Calculated properties

MACE-MPA-0 (machine-learned potential) run on Ni3Al2 (Fdd2) finished: shear modulus (VRH average) = 64.60 GPa, E_Hill = 170.7 GPa, ν_VRH = 0.321, polycrystalline P-wave velocity = 6.158 km s⁻¹, polycrystalline shear wave velocity = 3.160 km s⁻¹, Debye temperature from elastic constants = 462.7 K
HSE06 run on orthorhombic germanium(IV) oxide (Pnma), (001)-oriented surface, slab thickness = 12.2 Å finished: mean nearest-neighbor separation = 1.783 Å, geometric slab thickness excluding atomic radii = 10.85 Å, minimum distance between any two atoms = 1.736 Å
PBEsol run on tetragonal Ti3Bi (I4/mcm) finished: elastic stiffness coefficient c33 = 188.6 GPa, elastic stiffness coefficient c44 = 28.42 GPa, ν_VRH = 0.298, polycrystalline P-wave velocity = 4.648 km s⁻¹, polycrystalline shear wave velocity = 2.493 km s⁻¹, Debye temperature from elastic constants = 312.8 K
r²SCAN-L run on orthorhombic Al2VO5 (Cmcm), (001)-oriented surface, slab thickness = 14.3 Å (remark: doubtful: it includes the strain energy of another functional's geometry) finished: surface energy per unit area = 1.10 J/m²